1. Sc2AlInN4 (Pm): AM05 (remark: doubtful: it includes the strain energy of another functional's geometry) ΔH_mix relative to ScInN2 (Pmc21) and ScAlN2 (Pmc21) 38.70 meV/atom